When Cd₂GePbAs₄ (space group Fmm2, #42) is calculated with AM05, the D(E) averaged from about 0.4 eV below to about 0.4 eV above E_F is 0.256 states/eV per atom.

We ran DFT (r2SCAN) on a neutral silver-on-gold antisite defect (Ag_Au) (site 3 of 4) in Au₉AgIn₂ (space group P4/mmm, #123) (24-atom cell, μ_i = μ_i(pure element)) and found that its energy of formation is 0.0 eV.

We ran PBEsol+D3(BJ) on a Cs₂CaCdI₆(10-10) slab (space group P-3m1, #164) (7.1 Å slab) (remark: doubtful: it includes the strain energy of another functional's geometry) and found that its surface energy γ is 0.2 J m-2.

When substitutional lead on the aluminum site (Pb_Al) (next to 2 Al and 6 Au) in La₂Au₇Al₃ (space group P2/m, #10) (site fraction 1/6) is calculated with DFT-PBEsol, the D(E) averaged from about 0.4 eV below to about 0.4 eV above E_F is 0.439 states/eV per atom.

We ran DFT-PBEsol on an Y₂SSe₂(010) slab (space group Immm, #71) (11.2 Å slab) and found that its calculated band gap is 1.2 eV.

When Cr substituting for V in VCo3 (space group Pm-3m) (1 in 8) is calculated with BLYP, the D(E) averaged from about 0.4 eV below to about 0.4 eV above E_F is 1.003 states/eV per atom.

When a neutral Tb vacancy in RbTbS2 (space group R-3m) (28-atom cell) is calculated with DFT-PBEsol, the average outward displacement of the defect's nearest neighbors is 0.276 angstrom and the maximum atomic displacement in the host lattice is 0.303 angstrom.

When a neutral platinum-on-calcium antisite defect (Pt_Ca) (20-fold site) in Ca₃Pt₇Al₂ (space group C2/m, #12) (periodic cell with 36 atoms) is calculated with DFT (r2SCAN), the average outward displacement of the defect's nearest neighbors is -0.057 angstrom and the maximum atomic displacement in the host lattice is 0.329 angstrom.

We ran r2SCAN+rVV10 on the (11-20) surface of Tl2MnSnCl6 (space group R-3) (3.7 Å film) (remark: not the ground state; doubtful: the result may have an error that comes from the set-up or the analysis) and found that its largest single-site spin moment (m_max) is 4.417 μB.

When substitutional sulfur on the selenium site (S_Se) in ZrGaSe (space group P4/nmm, #129) (site fraction 1/8) is calculated with DFT (r2SCAN), the a-axis lattice constant is 3.671 angstrom, the c is 8.560 angstrom, the average bond length at the dopant site (5 nearest neighbors) is 2.757 angstrom and the lattice volume change on a per-atom basis is -0.874 %.

When a GaO(010) slab (space group Immm, #71) (7.9 Å slab) is calculated with DFT-PBEsol, the ionisation energy is 5.5 eV.

We ran hybrid DFT (HSE06) on a Mg₄Pd₃Au(11-20) slab (space group R-3m, #166) (9.0 Å slab) and found that its calculated band gap is 0.0 eV.